Simulation summary

When hydroxylated wurtzite ZnO(0001) carrying 5.6 μ-OH per nm², after 7.4 HF per nm² were adsorbed (1.08 nm² cell) is calculated with r²SCAN+rVV10 (remark: a rebuilt layer, which a real surface needn't reach; from a provisional projection; the polar slab has an unscreened field), the mean F-Zn ICOHP (added F bonded to 2 Zn) is -1.15 eV and the mean F-Zn bond order ICOBI (added F bonded to 2 Zn) is 0.13.
When HNEtMe adsorbed on bare monoclinic HfO2(-111) (coverage 0.76 per nm², intact) is calculated with r²SCAN+rVV10, the adsorption energy (negative if bound) is -1.69 eV.
When bulk ZnO (P63mc) in which fluorine occupies 2.78% of the oxygen positions (impurity density 1.2×10²¹ cm⁻³) (periodic array of neutral dopants, at the undoped r2SCAN lattice) is calculated with r²SCAN (remark: the same calculation in HSE06 missed its lab check), the change from spin-orbit coupling in the optical effective mass (undoped host with as many electrons in rigid bands) is 0.0 %.
When the antipolar Pbca phase of HfO2 with 37.5% Ce substitution on the cation sublattice (stress-free, one quasi-random Hf20Ce12O64 cell) is calculated with r²SCAN, the shortest edge of the pseudocubic cell is 5.208 Å, the middle edge of the pseudocubic cell is 5.224 Å and the longest edge of the pseudocubic cell is 5.340 Å.
We ran PBEsol (partly with r²SCAN force constants) + T-matrix and Boltzmann transport on the point defect Ge_{Sb} in zinc-blende gallium antimonide (No. 216) (charge -1, no free-carrier scattering, 1e20 defects/cm³) (remark: the same calculation in r2SCAN missed its lab check on dopants that give free carriers; the defect's scattering is probably a little low; the host's gap nearly or wholly closes in this functional) and found that its mean phonon-defect scattering rate (0.5 THz) is 0.014 ns⁻¹, its mean phonon-defect scattering rate (1 THz) is 0.40 ns⁻¹, its mean phonon-defect scattering rate (1.5 THz) is 6.6 ns⁻¹, its mean phonon-defect scattering rate (2 THz) is 10 ns⁻¹ and its mean phonon-defect scattering rate (3 THz) is 3.7 ns⁻¹.
When the Ruddlesden-Popper phase Sr4Ti3O10 ((001) film clamped to the lattice of SrVO3, space group Cmce, the ideal Ruddlesden-Popper cell's axes a ≤ b, single domain at 0 K and fixed strain) is calculated with PBEsol (remark: the same calculation in r2SCAN+rVV10 missed its lab check), the mean static permittivity is 83.0, the static permittivity normal to the film is 53.9, the static permittivity along a is 97.5, the static permittivity along b is 97.5 and the static permittivity along c is 53.9.
We ran HSE06 on an O vacancy near the nitrided SiO2/4H-SiC interface (polar faces) (3.0 Å into the amorphous SiO2 from interface 1, the Si face, (0001), of 4H-SiC against nitrided SiO2, at a site bonded to 2 Si) (remark: one site in one model; a lower state of another sort isn't counted; this method missed its lab check) and found that its effective correlation energy U (charge +1) is -0.77 eV.
We ran ωB97M-V//r²SCAN+rVV10 on the reaction Ti* + CF3COOH(g) → Ti(CF3COO)* + H* (on O) at a top Ti atom (originally bonded to 5 O) on bare rutile TiO2(110) (1.15 nm² cell) (remark: not checked against measurements; sensitive to the slab's thickness) and found that its reaction energy of the ligand's uptake is -2.35 eV.
We ran ωB97X-D3(BJ) on gaseous RuO3(NHSi(OSiH3)3)(OH) (remark: a species has a lower, rearranged form) and found that its dipole moment is 1.10 D.
When an N atom (in C6H16HfN2; bonded to 2 C and Hf; one of 2 alike) of the adsorbed product of the step O-H* + O-Hf(NEtMe)3* → (O)2Hf(NEtMe)2* + HNEtMe (earlier: Hf(NEtMe)4 binds at O-H and loses NEtMe as HNEtMe) on α-cristobalite SiO2(101) with 4.9 single silanols per nm² (coverage 0.61 per nm²) is calculated with HSE06 ΔSCF on r²SCAN+rVV10 geometries (remark: not checked against measurements; the product may have lower forms), the core-level N 1s binding-energy shift (relative to N bonded to 2 C and Hf in gaseous Hf(NEtMe)4) is 0.61 eV.
We ran rev-vdW-DF2 on atomic fluorine incorporated interstitially in tetragonal WSi2 just below its Si-terminated (112) facet (1.2 F atoms/nm², most stable site up to 2.15 Å deep) (remark: this method missed its lab check on pure metals) and found that its absorption energy (F taken from gaseous HF minus ½ H2, negative if exothermic) is 2.24 eV and its energy relative to F on the surface is 4.06 eV.
When an isolated neutral Kr–Cs atom pair (lowest electronic state found, spin-unrestricted) is calculated with scalar-relativistic r²SCAN, the expectation value of S² (0.3 Å apart) is 0.76, the expectation value of S² (0.35 Å apart) is 0.75, the expectation value of S² (0.4 Å apart) is 0.76, the expectation value of S² (0.45 Å apart) is 0.75, the expectation value of S² (0.5 Å apart) is 0.75 and the expectation value of S² (0.6 Å apart) is 8.78.
When bis(ethylcyclopentadienyl)ruthenium adsorbed on a full inhibitor layer of butanethiol (bound by BuSH → C4H9S* + ½ H2; 5.7 per nm²), less one molecule per cell, on Ru (0001), bare (1.57 nm² cell) is calculated with r²SCAN+rVV10 (remark: not checked against measurements), the molecular adsorption energy (negative if bound) is -0.68 eV.
We ran RPBE on rescaled r²SCAN geometries on one F atom captured by the Si monovacancy in orthorhombic TiSi2 (titanium disilicide) (No. 70) (remark: not checked against measurements) and found that its log10 of the vacancies per host atom needed to trap half of the F (100 °C) is -40.1, its log10 of the vacancies per host atom needed to trap half of the F (400 °C) is -22.4 and its log10 of the vacancies per host atom needed to trap half of the F (800 °C) is -14.2.
We ran HSE06 (partly with r²SCAN force constants) + T-matrix and Boltzmann transport on the point defect Ba_{Si} in 4H-silicon carbide (No. 186) (4H polytype, quasi-cubic (k) Si site, charge -2, no free-carrier scattering, 1e20 defects/cm³) (remark: the same calculation in r2SCAN missed its lab check on dopants that give free carriers; the defect's scattering is probably a little low; from a small supercell, whose images affect the defect strongly) and found that its mean phonon-defect scattering rate from the force-constant change alone (2 THz) is 0.75 ns⁻¹, its mean phonon-defect scattering rate from the force-constant change alone (3 THz) is 4.6 ns⁻¹, its mean phonon-defect scattering rate from the force-constant change alone (4 THz) is 32 ns⁻¹, its mean phonon-defect scattering rate from the force-constant change alone (6 THz) is 290 ns⁻¹, its mean phonon-defect scattering rate from the force-constant change alone (8 THz) is 160 ns⁻¹ and its mean phonon-defect scattering rate from the force-constant change alone (12 THz) is 98 ns⁻¹.
When an In atom (bonded to 5 O at 2.05 to 2.24 Å) in amorphous InGaZnO4 of low density (5.24 g/cm³) (defect-free, quenched sample 8) is calculated with LAK on r²SCAN geometries (remark: such values missed their lab check, which had only other elements; a learned potential made the glass), the quadrupole coupling C_Q of ¹¹⁵In is 139 MHz.
When the N2H4* + O* → NH2NH* + OH* step on the (321) surface of Mo is calculated with rev-vdW-DF2 (remark: the barrier may be too low, as DFT didn't follow the whole path), the N-H distance in the transition state (breaking bond) is 1.44 Å, the H-O distance in the transition state (forming bond) is 1.13 Å, the magnitude of the transition state's imaginary frequency (rigid slab) is 578 cm-1, the net Bader charge on the adsorbate in the transition state is -1.08 e and the zero-point correction to the forward barrier is -0.12 eV.
We ran r²SCAN+rVV10//rev-vdW-DF2 on the surface reaction AlH(CH3)2I(ads) + TaI4(ads) → Ta(CH3)I4(ads) + AlH(CH3)I(ads) on Al-terminated Al3Ta(110) (remark: this method puts whole depositions too far uphill) and found that its reaction energy (each species adsorbed separately) is 0.35 eV.
When Ti-site-substituted CaTiO3 in the perovskite structure (4 Sn per 8 f.u.) (one quasi-random cell, stress-free, space group P1, pseudocubic axes a ≤ b ≤ c, single domain at 0 K and fixed strain) is calculated with PBEsol (remark: the same calculation in r2SCAN+rVV10 missed its lab check; the field probably drives it into or near another form; the cell is polar, so this may be a frozen ferroelectric's response; r2SCAN+rVV10 overestimates undoped CaTiO3's permittivity), the permittivity between fields of ±1 MV/cm (along a) is 73.7, the polarization induced by 1 MV/cm (along a, in the stiffer sense) is 3.89 μC/cm², the energy density stored at 1 MV/cm (along a, in the stiffer sense) is 1.82 J/cm³, the polarization induced by 1 MV/cm (along a, in the softer sense) is 8.99 μC/cm² and the energy density stored at 1 MV/cm (along a, in the softer sense) is 4.47 J/cm³.
We ran RPBE on rescaled r²SCAN geometries on a freestanding [111]-oriented nanowire, 1.22 nm in diameter, of cubic Ir (iridium) (No. 225) (55 atoms per repeat, 300 K, current along the wire) (remark: not checked against measurements) and found that its ballistic conductance (Fermi level shifted by -0.2 eV) is 10.9 G₀, its ballistic conductance (Fermi level shifted by -0.1 eV) is 10.6 G₀, its ballistic conductance (Fermi level shifted by +0.1 eV) is 7.85 G₀ and its ballistic conductance (Fermi level shifted by +0.2 eV) is 9.33 G₀.
We ran r²SCAN on the Σ3 (112)[1-10] symmetric tilt grain boundary in bcc Fe (remark: not checked against measurements; r2SCAN probably overstates its magnetism) and found that its work of separation to the crystal's plain, relaxed faces is 4.91 J/m².
When the point defect Li_{Zr} in m-zirconia (charge -3, atom: O with 2 Zr at 1.97 to 2.05 Å and 1 Li at 2.02 Å, 2.0 Å from the defect) is calculated with PBEsol ΔSCF on r²SCAN geometries (remark: such values missed their lab check), the core-level O 1s binding-energy shift (relative to the same site in the perfect crystal) is -1.11 eV and the core-level O 1s binding-energy shift (relative to the mean over O's sites in the perfect crystal) is -1.33 eV.
We ran LC-ωPBE-D3(BJ)/SMD//B3LYP-D4 on the aqueous cleavage of the Si-Si bond of Si(NH2)3-SiH3 (a cluster model of silicon-rich nitride) by HF (3 further explicit waters, etchant at 1 mol/L, associative path) (remark: this method missed its lab check) and found that its Gibbs energy of the reactant complex relative to the separated reactants (25 °C) is -0.7 kJ/mol, its Gibbs energy of the first transition state relative to the separated reactants (Si-O forms, 25 °C) is 18.8 kJ/mol, its Gibbs energy of the first intermediate relative to the separated reactants (adduct, 25 °C) is -5.5 kJ/mol, its Gibbs energy of the second transition state relative to the separated reactants (2 H transfers, 25 °C) is 7.1 kJ/mol, its Gibbs energy of the second intermediate relative to the separated reactants (adduct, 25 °C) is -11.6 kJ/mol and its Gibbs energy of the third transition state relative to the separated reactants (2 H transfers, 25 °C) is -3.2 kJ/mol.
We ran r²SCAN on CaPt5 (P6/mmm) (r2SCAN structure) and found that its mean Fermi velocity is 6.23 ×10⁵ m/s.
We ran r²SCAN+rVV10 on one HF molecule in FSG (SiOF) with 7 at.% F (modeled as Si36F8O68) (at one cell's lowest site, centred 2.61 Å from the nearest atom of the undisturbed glass, closest contact H to O 1.71 Å, at rest) (remark: the glass is a bond-switching model) and found that its Bader charge of the molecule is -0.03 e, its bond length in the molecule is 0.949 Å, its largest displacement of an atom of the glass is 0.09 Å and its strain energy of the glass is 0.06 eV.
When Al(CH3)2Cl adsorbed on the Al-terminated (001) face of θ-CuAl2 after copper preadsorption to 21.9 atoms per nm² (1.46 nm² cell) is calculated with RPBE//rev-vdW-DF2 (remark: the same calculation in rev-vdW-DF2 missed its lab check on clean surfaces; the surface itself rearranges; the layer rearranges into a lower form than its reference; an adsorbed state may be short-lived; it may split as it lands; the layer has a lower arrangement that the search missed; the layer is metastable), the adsorption energy (negative if bound) is -0.50 eV and the change in adsorption energy from the clean surface (positive if weaker) is 0.07 eV.
When the aqueous conversion of [Ta(C6H6O7)(OH)3(H2O)] (distorted octahedral, singlet, ligand bound by 1 alcohol O and 1 carboxyl O, protonated at carboxyl O ×2) to [Ta(C6H5O7)(OH)2(H2O)] (octahedral, singlet, ligand bound by 1 alcohol O and 2 carboxyl O, protonated at carboxyl O) (balanced by liquid water; ligand, in any protonation state: citrate) is calculated with ωB97M-V/SMD//B3LYP-D4 with no outer waters (remark: not checked against measurements), the standard Gibbs energy change at 25 °C is 15.1 kJ/mol.
We ran r²SCAN on a Ga atom (neighbours O at 1.83, 1.86, 1.88 and 1.91 Å; nearest metal Ga at 2.99 Å; 3.99 Å from the defect) at an O vacancy (charge +2; the missing O was bonded to 1 In and 2 Ga; nearest metals Ga at 2.6 Å, In at 2.7 Å, Ga at 3.1 Å, Ga at 3.3 Å and Zn at 3.4 Å) in amorphous mixed oxide of indium, gallium and zinc in the atomic proportions 1:4:1 (remark: such values missed their lab check; a learned potential made the glass; includes a lasting rearrangement of the glass) and found that its quadrupole coupling C_Q of ⁷¹Ga is -8.9 MHz and its field-gradient asymmetry η is 0.88.
We ran DLPNO-CCSD(T)/CBS//B3LYP-D4 plus ωB97M-V/SMD solvation on the breaking of the Si-N bond of the SiN_x model cluster SiF3-NHSiH3 by the HF/H3O⁺ pair in water (3 further explicit waters, etchant at 1 mol/L, its parts already together, associative path) (remark: this method missed its lab check; in ωB97M-V/SMD it lies below a neighboring minimum, so is no barrier from that side) and found that its Gibbs energy of the second transition state relative to the separated reactants (H transfer, 25 °C) is 24.2 kJ/mol.
We ran DD-PBE0 on HSE06 geometries on C_{Al}-V_{Al} in alpha-alumina (charge +3, spin 5/2, about C1 symmetry, nucleus: Al with 6 O at 1.91 to 1.93 Å, part of the defect, 3.69 Å from the atom with the most spin) and found that its quadrupole coupling eQVzz/h of ²⁷Al is 3.21 MHz and its net spin on the atom (in its Voronoi cell) is -0.001 electrons.
When gaseous NbF5(NH3) (name: amminepentafluoroniobium) is calculated with ωB97M-V without VV10//ωB97X-D3(BJ), the dipole moment is 4.69 D.
We ran ωB97M-V//ωB97X-D3(BJ) on the gas-phase dissociation B(SiH3)2⁺ → B(SiH3)⁺ + SiH3 (remark: not checked against measurements) and found that its dissociation energy at 0 K is 4.33 eV.